Computed values

[r²SCAN] interstitial H in a non-crystalline In-Hf-Zn mixed oxide (In:Hf:Zn = 3:1:2 by moles of metal), charge 0, with H bonded to Zn at 1.80 Å, Zn at 1.82 Å, and 2.26 Å from the nearest O (remark: a learned potential made the glass): Bader charge of H = -0.17 e
[r²SCAN] hydrogen-occupied oxygen vacancy (one H) in a-In-Ga-Mg-O, metal atomic ratio In:Ga:Mg = 1:1:1, charge 0, with H bonded to In at 1.77 Å, Mg at 2.26 Å, and 2.85 Å from the nearest O (remark: a learned potential made the glass): Bader charge of H = -0.47 e
[r²SCAN] Ir in Fm-3m, (100) cleavage with H occupying interstitial sites on the fracture plane, 27.08 H per nm² or 2 per primitive cell of the plane, neutral cell, cut between atomic planes 1.92 Å apart, with H on the relaxed surface after cleaving: Bader charge of H = -0.12 e, shortest H-Ir distance = 1.784 Å, height of H above the outermost host atom = 1.16 Å
[r²SCAN] CoSi in P2₁3, H bound to the Si vacancy, H next to 3 Co: Bader charge of H = -0.18 e, Bader volume of H = 3.7 Å³